Computed values

With r²SCAN+rVV10 with HSE06 band edges, we obtain for La2BiO2 (103) on top of cadmium cyanamide (11-20) (remark: this method failed a lab check: a barrier's change between two metals on one substrate) an electron barrier of 1.58 eV and a hole barrier of 2.02 eV.

With r²SCAN+rVV10, we obtain for zinc oxide (10-10) on a rhombohedral gallium oxide (01-12) substrate, lattice match 2 a work of separation of 1.31 J/m², a shortest distance across of 1.93 Å and an interface dipole of 0.0441 eV.

With r²SCAN+rVV10, we obtain for I4/mmm Pt2Si(101) on P42/nmc ZrO2(001) a shortest distance across of 1.75 Å and an interface dipole of 0.862 eV.

Calculations on HfTa2B2 in P4/mbm with r²SCAN yield a formation energy of -0.58 eV per atom.

Calculations on Fm-3m SrSe(100) on Immm Rb2PtS2(001), fit 2 with r²SCAN+rVV10 yield a work of separation of 0.266 J/m², a shortest distance across of 3.38 Å and an interface dipole of 0.693 eV.

Calculations on Ba3Cd2As2F4 in I4/mmm with HSE06 yield a theoretical band gap of 1.77 eV.

Calculations on the molybdenum (110)/scheelite-structured calcium tungstate (112) interface with r²SCAN+rVV10 (remark: this method failed a lab check: a work of adhesion's change between two substrates) yield a work of separation of 1.24 J/m², a work of adhesion (at most twice the metal's surface energy) of 1.24 J/m² and a contact angle of 129 degrees.

With r²SCAN+rVV10, we obtain for lithium chloride (100) on a KTbS2 (0001) substrate a work of separation of 0.164 J/m², a shortest distance across of 3.13 Å and an interface dipole of 0.713 eV.